{"formula": "monoclinic HfO2", "sg": "P21/c", "case": "Na on Hf's site, net spin 1 μB at charge 0 and 0 μB at charge -1, in a metastable form at charge -1", "xc": "HISS", "remark": "one vibration describes it poorly; the host also self-traps holes; from an extrapolated curve; such barriers missed their lab check, and real ones can be far lower", "classical capture barrier from the configuration-coordinate curves (hole capture at charge -1) [eV]": 0.05}